With HSE06 on r2SCAN geometries, we obtain for an O atom (bonded to 1 In, 1 Ga and 1 Zn; 2.83 Å from the defect) at an O vacancy holding one H (charge -1; as H on metal; the missing O was bonded to 2 Ga and 1 Zn; nearest metals Zn at 1.6 Å, Ga at 1.8 Å, Ga at 1.9 Å, Zn at 3.2 Å and In at 3.3 Å) in amorphous InGaZnO<sub>4</sub> (a-InGaZnO<sub>4</sub>) (remark: such values missed their lab check; a learned potential made the glass; it may ionize in a larger cell; metals trap two of the electrons, and in HSE06 such forms are almost never as stable as charge +1) a ¹⁷O QCC (C_Q) of 4.12 MHz.